First-principles data

A V(Ir)^0 center (site 2 of 3) in ZnIr4Ca2P3 in P-4m2, tetragonal (vs. pure elements, 30 atoms/cell) was studied in r2SCAN+D3(BJ) (remark: doubtful: it includes the strain energy of another functional's geometry), where its formation energy E_f equals 1.58 eV. Within HSE06, a V(Te)^0 center (site 1 of 3) in Sc5SiTe5 in P-1, triclinic (vs. pure elements, 33 atoms/cell) (remark: doubtful: it includes the strain energy of another functional's geometry) is found to have a formation energy E_f of 3.66 eV.